bare (-111) surface of monoclinic HfO2, surface Hf atom (bonded to 6 O, and to Cl of the adsorbate; 1.3 Å below the adsorbate-free surface's top heavy atom) beside the adsorbed product of the step MoO2Cl2 → MoO2Cl* + Cl*, surface coverage 0.76 nm⁻² by PBEsol ΔSCF on r2SCAN+rVV10 geometries (remark: its lab check passed, but had no case like this; the product may have lower forms; less sure for a transition metal in a compound) → Hf 4f7/2 chemical shift referenced to the substrate's own Hf 4f7/2 line 0.09 eV
silanol-terminated SiO2 (α-cristobalite, (101) face) with 4.9 single ≡Si–OH sites per nm², Hf atom (in BCl3HHfO2; bonded to 2 O and 3 Cl, and to O of the surface) of the adsorbed product of the step B-O-H* + HfCl4 → B-O-HfCl3* + HCl (earlier: BCl3 binds at O-H and loses Cl as HCl, then H2O replaces the grafted group's Cl with OH, releasing HCl (twice)), surface coverage 0.61 nm⁻² by r2SCAN ΔSCF on r2SCAN+rVV10 geometries (remark: not checked against measurements; the product may have lower forms; less sure for a transition metal in a compound) → ΔBE(Hf 4f7/2) vs. gas-phase HfCl4 (reference Hf bonded to 4 Cl) -1.30 eV, ΔBE_initial(Hf 4f7/2) vs. Hf bonded to 4 Cl in HfCl4(g) -0.71 eV, Hf 4f7/2 BE shift due to final-state effects, referenced to Hf with 4 bonded Cl neighbors in HfCl4 vapor -0.59 eV
amorphous Al2O3 with 7.2 F per nm², Hf atom (in Cl3Hf; bonded to 3 Cl, and to 2 F and O of the surface) of reacted HfCl4 (split into Cl3Hf (on F and O) and Cl (on Al)), coverage 0.90 per nm² by HSE06 ΔSCF on r2SCAN+rVV10 geometries (remark: not checked against measurements; one small patch, and a learned potential made the glass; the surface is metastable, as it has a lower form; other products may be lower; less sure for a transition metal in a compound) → ΔBE(Hf 4f7/2) vs. gas-phase HfCl4 (reference Hf bonded to 4 Cl) -0.24 eV
Si0.5Ge0.5(100) with Si–OH and Ge–H on every dimer, alternating sides along the dimer row, Hf atom (in C6H18HfN3; bonded to 3 N, and to O of the surface) of the adsorbed product of the step O-H* + Hf(NMe2)4 → O-Hf(NMe2)3* + HNMe2, surface coverage 0.82 nm⁻² by HSE06 ΔSCF on r2SCAN+rVV10 geometries (remark: not checked against measurements; one random arrangement of the alloy; the product may have lower forms; less sure for a transition metal in a compound) → Hf 4f7/2 chemical shift ΔE_B relative to Hf with 4 N nearest neighbours in Hf(NMe2)4 vapour -0.46 eV